Computed values

Task: estimate the PET-OMat-S (machine-learned potential) result for RhCo6Pd (space group P-6m2).
Answer: energy of formation 0.02 eV/atom

Q: What does r2SCAN give for AgCuSi4Sb6 (space group No. 8) (remark: doubtful: it includes the strain energy of another functional's geometry)?
A: The energy of formation is 0.16 eV/atom.

As measured, AlSb (zincblende, F-43m) has a formation enthalpy of -50.2 kJ/mol, or -0.26 eV/atom (300 K).
Q: What does PET-OMAD-S (machine-learned potential) give for AlSb (aluminum antimonide) (space group No. 63)?
A: The energy of formation is 0.01 eV/atom.

Q: What does rev-vdW-DF2 give for InBi3S2Te4 (space group No. 160)?
A: The energy of formation is -0.31 eV/atom.

Q: What does SevenNet-0 (machine-learned potential) give for Cu2CaSe2 (space group No. 164)?
A: The energy of formation is -0.84 eV/atom.

Task: estimate the TM result for Ni2Se3 (space group No. 166) (remark: doubtful: it includes the strain energy of another functional's geometry).
Answer: energy of formation -0.22 eV/atom

Q: What does r2SCAN give for LuNbO4 (lutetium niobate) (space group No. 13)?
A: The energy of formation is -3.47 eV/atom.

Task: estimate the MACE-MPA-0 (machine-learned potential) result for MgScInSiO6 (space group R3).
Answer: energy of formation -2.73 eV/atom

Q: What does r2SCAN give for Au5Mo (space group No. 10) (remark: doubtful: it includes the strain energy of another functional's geometry)?
A: The energy of formation is 0.24 eV/atom.

Q: What does AM05 give for hafnium indium carbide MAX phase (remark: doubtful: it includes the strain energy of another functional's geometry)?
A: The energy of formation is -0.77 eV/atom.

Q: What does PET-OMAD-S (machine-learned potential) give for AlAu2Ca (space group No. 194)?
A: The energy of formation is -0.65 eV/atom.

Q: What does HSE06 give for GaScF6 (space group No. 148)?
A: The energy of formation is -3.50 eV/atom.

Task: estimate the PBEsol result for CuNi4In (space group P-6m2).
Answer: energy of formation 0.08 eV/atom

Q: What does optPBE-vdW give for Hf2Cr3Fe (space group R-3m) (remark: doubtful: it includes the strain energy of another functional's geometry)?
A: The energy of formation is -0.14 eV/atom.

Task: estimate the r2SCAN result for TaCs2Br6 (space group No. 164).
Answer: energy of formation -1.64 eV/atom

Task: estimate the HSE06 result for Ni3GeTe2 (space group No. 194) (remark: doubtful: it includes the strain energy of another functional's geometry).
Answer: energy of formation -0.32 eV/atom

Q: What does r2SCAN give for InTaO4 (indium tantalate) (space group No. 5)?
A: The energy of formation is -2.62 eV/atom.

Q: What does r2SCAN give for NiPtFeMn (space group No. 99) (remark: not the ground state)?
A: The energy of formation is -0.26 eV/atom.

Q: What does r2SCAN give for SnAuPd2 (space group No. 47)?
A: The energy of formation is -0.32 eV/atom.

Task: estimate the vdW-DF2 result for IrRu3Zr2Si2Ge (space group No. 38) (remark: doubtful: it includes the strain energy of another functional's geometry).
Answer: energy of formation -0.46 eV/atom

Task: estimate the PBEsol result for Cu3TaSe4 (copper tantalum selenide) (space group No. 121).
Answer: energy of formation -0.29 eV/atom

Q: What does HSE06 give for Ca4S3 (space group R-3m)?
A: The energy of formation is -1.96 eV/atom.

Task: estimate the PET-OMat-S (machine-learned potential) result for Ni3CoFe (space group No. 160).
Answer: energy of formation -0.01 eV/atom

Task: estimate the MS-B86bl result for Pd7Ti (space group No. 187).
Answer: energy of formation -0.35 eV/atom